Calculated properties

crystal & case & method & remark & result \\
\hline
step from cyclo[CCHCHCHCHCH]* and O* (initial state) to cyclo[CCCHCHCHCH]* and OH* (final state) on the Ir(111) facet & - & rev-vdW-DF2 & not checked against measurements & reaction energy (each species adsorbed separately) 0.52 eV \\
the reaction CCHCHCHC(C)CHC* + O* → CCHC(C)CHCCHC* + OH* on Ru(10-11) & - & r²SCAN+rVV10//rev-vdW-DF2 & not checked against measurements & reaction energy (each species adsorbed separately) 0.12 eV \\
decomposition of surface-bound SiH2Cl to surface-bound SiHCl and hydrogen adatom on Mo(321) & - & rev-vdW-DF2 & not checked against measurements & reaction energy (each species adsorbed separately) -0.40 eV \\
a-SiO2 with an OH site density of 4.1 sites/nm² & reaction [C2H2N3]* + Ru(EtCp)2 → EtCp* + [C2H2N3]Ru(EtCp) (Ru(EtCp)2 = bis(ethylcyclopentadienyl)ruthenium) at a full inhibitor layer of 1,2,4-triazole (bound by triazole + OH* → C2H2N3* + H2O; 3.4 per nm²), 1.45 nm² cell & rev-vdW-DF2//r²SCAN+rVV10 & not checked against measurements; one patch of a glass that a learned potential made; the by-product is still bonded; the slab has a lower form & reaction energy (from the separated reactants to an intermediate that still holds the by-product) 1.18 eV \\
otherwise hydrogen-covered 4H-SiC(11-20) & reaction C2H5* → H* + C2H4(g) (β-hydride elimination; the group's β H atom goes to the Si atom that bore the alkyl) at two bonded surface atoms (Si-C2H5 and C-H), 1.07 nm² cell & RPBE//r²SCAN+rVV10 & not checked against measurements & reaction energy (to the separated products) 0.80 eV; reaction energy (to the adsorbed products, before desorption) 0.90 eV; desorption energy of the gaseous product -0.10 eV \\
clean TiN(100) & reaction [C6H6N]* + Ru(dmbd)(CO)3 → [C6H6N]Ru(dmbd)(CO)2* + CO (Ru(dmbd)(CO)3 = tricarbonyl(2,3-dimethylbutadiene)ruthenium) at a full inhibitor layer of aniline (bound by aniline → C6H6N* + ½ H2; 4.5 per nm²), less one molecule per cell,, 1.78 nm² cell & r²SCAN+rVV10 & not checked against measurements & reaction energy (from the separated reactants to the adsorbed products) 0.75 eV; reaction energy (from the separated reactants to the separated products) 0.89 eV \\
Si0.5Ge0.5(100)(2×1) at 1 ML H coverage (one H on each dimer atom) & reaction BuSH → SBu* + H* (by S-H scission, opening one of the surface's Si-Ge bonds; BuSH = butanethiol), 1.22 nm² cell & r²SCAN+rVV10 & not checked against measurements; one random arrangement of the alloy & reaction energy (from the separated reactants to the adsorbed products) -0.72 eV \\
the reaction RuO* → Ru* + O* on Al-terminated RuAl(100) & - & rev-vdW-DF2 & this method puts whole depositions too far uphill & reaction energy (each species adsorbed separately) -0.44 eV \\
SiBrI(a) → SiI(a) + Br(a) on the Si-terminated (112) face of the tetragonal polymorph of MoSi2 & - & RPBE//rev-vdW-DF2 & not checked against measurements; the surface itself rearranges & reaction energy (each species adsorbed separately) -0.47 eV \\
amorphous Al2O3 with 7.2 OH per nm² & reaction OH* + CF3COOH → O2CCF3* + H2O, 1.11 nm² cell & r²SCAN+rVV10 & not checked against measurements; one patch of a glass that a learned potential made; the slab has a lower form & reaction energy (from the separated reactants to the adsorbed products) -1.42 eV; reaction energy (from the separated reactants to the separated products) 0.01 eV; desorption energy of the gaseous product 1.43 eV \\
the reaction Al(N(CH3)2)2* + ScBr3* → Al(N(CH3)2)2Br* + ScBr2* on Al/Sc-terminated Al3Sc(111) & - & r²SCAN+rVV10//rev-vdW-DF2 & this method puts whole depositions too far uphill & reaction energy (each species adsorbed separately) 0.69 eV \\
O–O bond cleavage (O2* → 2 O*) on Rh(111) at a Cp precoverage of 1.9 per nm² & 1.57 nm² cell & optB88-vdW//rev-vdW-DF2 & not checked against measurements & reaction energy (each species adsorbed separately) -2.52 eV \\
SiN(CH3)2_ad → N(CH3)2_ad + Si_ad on Si-terminated Mo5Si3 (110) & - & RPBE//rev-vdW-DF2 & not checked against measurements & reaction energy (each species adsorbed separately) 0.41 eV \\
amorphous Si3N4 with 4.3 NH2 and 4.3 NH per 100 Å² of surface & reaction N-H* + Ru(EtCp)2 → N-Ru(EtCp)* + EtCpH (Ru(EtCp)2 = bis(ethylcyclopentadienyl)ruthenium) at a full inhibitor layer of dichlorodimethylsilane (bound by SiMe2Cl2 + H* → SiC2H6Cl* + HCl; 2.6 per nm²), 1.16 nm² cell & r²SCAN+rVV10 & not checked against measurements; its edge-sharing tetrahedra may be unusually reactive; one patch of a glass that a learned potential made; the separated products may be too high; the slab has a lower form & reaction energy (from the separated reactants to the separated products) 2.20 eV \\
Si(100)-(2×1), with one H on each dimer atom & reaction Si-H* + Hf(MeCp)2Me2 → Si-Me* + HfH(MeCp)2Me (Hf(MeCp)2Me2 = dimethylbis(methylcyclopentadienyl)hafnium), 1.18 nm² cell & r²SCAN+rVV10 & not checked against measurements & reaction energy (from the separated reactants to the adsorbed products) -0.64 eV; reaction energy (from the separated reactants to the separated products) -0.16 eV; desorption energy of the gaseous product 0.48 eV \\
reaction Al(iPr-amd)Cl2* → Al(iPr-amd)Cl* + Cl* on Al-terminated θ-CuAl2(001) & iPr-amd: N,N'-diisopropylacetamidinate & RPBE//rev-vdW-DF2 & this method puts whole depositions too far uphill & reaction energy (each species adsorbed separately) -0.55 eV \\
the reaction AlCpI2* → AlCpI* + I* on Al/Co-terminated CoAl(110) & - & optB88-vdW//rev-vdW-DF2 & this method puts whole depositions too far uphill; a bond is so stretched that an adsorbate may be little more than its pieces; close to its periodic image, so may depend on the cell's size & reaction energy (each species adsorbed separately) 0.00 eV \\
hydrogen-covered germanium (110) surface & reaction SiHSiH3(g) + H* → SiH2(SiH3)* (insertion in a surface bond) at a surface Ge atom, 1.36 nm² cell & RPBE//r²SCAN+rVV10 & not checked against measurements; a structure isn't fully relaxed & reaction energy (from the separated reactants to the product) -2.33 eV \\
the reaction PtCl2(CO)* → PtCl(CO)* + Cl* on Si-terminated PtSi(011) (axes b < a < c) & - & RPBE//rev-vdW-DF2 & this method puts whole depositions too far uphill & reaction energy (each species adsorbed separately) -1.21 eV \\
the reaction CHNH2* → NH2* + CH* on Cu(111) & - & optB88-vdW//rev-vdW-DF2 & not checked against measurements & reaction energy (each species adsorbed separately) 0.48 eV \\
SiCl3F(ads) → SiCl3(ads) + F(ads) on NiSi(111) with mixed Ni/Si termination & - & r²SCAN+rVV10//rev-vdW-DF2 & not checked against measurements & reaction energy (each species adsorbed separately) -1.40 eV \\
decomposition of surface-bound SiHCl3 to surface-bound SiHCl2 and chlorine adatom on W(110) & - & RPBE//rev-vdW-DF2 & not checked against measurements & reaction energy (each species adsorbed separately) -2.80 eV \\
dissociation of adsorbed C2H2 into adsorbed CHC and an adsorbed H atom on Al-terminated γ-TiAl(110) & - & RPBE//rev-vdW-DF2 & not checked against measurements & reaction energy (each species adsorbed separately) -0.24 eV \\
monoclinic ZrO2(-111), hydroxylated (4.5 bridging OH per nm²) & reaction O-H* + MoCl5 → O-MoCl4* + HCl, 1.33 nm² cell & rev-vdW-DF2//r²SCAN+rVV10 & not checked against measurements & reaction energy (from the separated reactants to the adsorbed products) -2.85 eV; reaction energy (from the separated reactants to the separated products) -2.30 eV; desorption energy of the gaseous product 0.55 eV \\